{"formula": "trigonal MoV2O6", "sg": "P-31m, no. 162", "xc": "DFT-r2SCAN", "formation enthalpy [eV atom⁻¹]": -2.45}
{"formula": "trigonal Fr3HCl2", "sg": "P-3m1, no. 164", "xc": "PET-MAD-S 1.6+D3(BJ) (machine-learned potential)", "elastic stiffness coefficient c44 [GPa]": 7.69, "Hill-averaged Poisson ratio": 0.298, "longitudinal sound velocity vl (polycrystalline) [km s⁻¹]": 2.047, "vt (polycrystal) [km s⁻¹]": 1.098, "Debye temperature from elastic constants [K]": 107.8}
{"formula": "NbPd3Ge2", "sg": "P63/mmc", "xc": "SOGGA", "cell volume per atom [Å³/atom]": 15.0}
{"formula": "PoSe2", "sg": "C2/m", "xc": "RPA@r2SCAN", "formation enthalpy [eV atom⁻¹]": -0.06}
{"formula": "BaAu5Zn", "sg": "I-4m2", "xc": "DFT-HSE06", "calculated bandgap energy [eV]": 0.00}
{"formula": "orthorhombic VZrHf2N4", "sg": "Pmmm, no. 47", "xc": "DFT-r2SCAN", "average DOS within approximately ±0.2 eV of the Fermi level [states/eV per atom]": 0.265, "spin polarization ratio near the Fermi energy [%]": -6.94, "maximum site-projected spin moment [μB]": 1.952}
{"formula": "cubic YC12", "sg": "Fm-3m, no. 225", "xc": "RPA@r2SCAN", "formation enthalpy [eV atom⁻¹]": 2.05}
{"formula": "Pt4NiCu3", "sg": "P4/mmm", "xc": "PBEsol+DMFT", "calculated bandgap energy [eV]": 0.00}
{"formula": "monoclinic ordered Sc0.25Ga0.25Al0.5N", "sg": "Pm, no. 6", "case": "Pm-type order, 46% pairs of dissimilar atoms", "xc": "evGW0@r2SCAN", "calculated bandgap energy [eV]": 4.76}
{"formula": "hexagonal CrWZrC", "sg": "P-6m2, no. 187", "xc": "PBEsol+DMFT", "largest persistent d-electron local moment in the paramagnet [μB]": 0.348, "largest instantaneous d-shell magnetic moment [μB]": 1.928, "quasiparticle mass renormalization": 1.165}
{"formula": "trigonal Ga2Co2Se5", "sg": "P-3m1, no. 164", "xc": "DFT (LDA)", "remark": "doubtful", "softest optical mode frequency at q = 0 (negative if unstable) [cm^-1]": 22.60}
{"formula": "monoclinic Sn2Cd3Se2Te3", "sg": "C2/m, no. 12", "case": "(001)-plane biaxial strain: +0.75%", "xc": "DFT-HSE06", "average DOS within approximately ±0.2 eV of the Fermi level [states/eV per atom]": 0.036, "E_strain [meV/atom]": 0.704, "mean biaxial stress (tension positive) [GPa]": 0.527}
{"formula": "tetragonal Zn4AuBa5", "sg": "P4/mmm, no. 123", "case": "+1.5% uniaxial deformation along [100], cell otherwise fixed", "xc": "BEEF-vdW", "average DOS within approximately ±0.2 eV of the Fermi level [states/eV per atom]": 0.934}
{"formula": "monoclinic Sn3Rh7", "sg": "C2/m, no. 12", "xc": "DFT-r2SCAN", "average DOS within approximately ±0.2 eV of the Fermi level [states/eV per atom]": 0.592}
{"formula": "tetragonal GaNi5Se2", "sg": "I4/mmm, no. 139", "case": "(001)-plane biaxial strain: -2%", "xc": "r2SCAN+rVV10", "cell volume per atom [Å³/atom]": 14.1}
{"formula": "hexagonal AgCuSc2O4", "sg": "P-6m2, no. 187", "xc": "DFT-HSE06", "cell volume per atom [Å³/atom]": 13.4}
{"formula": "trigonal ordered Ba1.5Ca0.5HfSe4", "sg": "P-3m1, no. 164", "xc": "DFT-r2SCAN", "hole conductivity effective mass (directional harmonic mean) [m0]": 0.756}
{"formula": "monoclinic C8H4As2", "sg": "P21/c, no. 14", "xc": "rVV10", "cell volume per atom [Å³/atom]": 14.9}
{"formula": "rhombohedral Mn2S3 (manganese(III) sulfide)", "sg": "R-3c, no. 167", "case": "at a pressure of 6 GPa", "xc": "mBEEF", "net magnetic moment μ [μ_B/atom]": 0.00}
{"formula": "rhombohedral CAtN", "sg": "R3m, no. 160", "xc": "PET-MAD-S 1.6+D3(BJ) (machine-learned potential)", "cell volume per atom [Å³/atom]": 26.2}
{"formula": "C20H8S2", "sg": "P21/c", "case": "at 3 GPa", "xc": "HSE06+D3(BJ)", "calculated bandgap energy [eV]": 2.52}
{"formula": "tetragonal InCs2Br4Cl", "sg": "I4mm, no. 107", "xc": "CAM-B3LYP", "calculated lowest direct band-gap energy E_dir [eV]": 6.532}
{"formula": "rhombohedral TiBi2CaO6", "sg": "R3, no. 146", "case": "at a pressure of 4 GPa", "xc": "AM05", "calculated bandgap energy [eV]": 2.93}
{"formula": "trigonal Ti3VS4Te4", "sg": "P3m1, no. 156", "case": "cell parameters taken from VSn3S4Te4", "xc": "rMS-RPBEl", "net magnetic moment μ [μ_B/atom]": 0.10}